the transition state of the gas-phase silylation InF3 + Si2Cl6 → In(SiCl3)F2 + SiCl3F (singlet path) was studied in ωB97X-D3(BJ), where its distance between the Si and F atoms of the bond being made equals 1.68 Å and its Si–F Mayer bond order (forming bond) equals 0.82. Within ωB97X-D3(BJ), the activated complex through which RuH(O)F3 and SiH4 exchange ligands in the gas phase to form RuH2(O)F2 and SiH3F (reaction path with 2S+1 = 1) is found to have a distance between the Si and F atoms of the bond being made of 2.26 Å and a Si–F Mayer bond order (forming bond) of 0.20.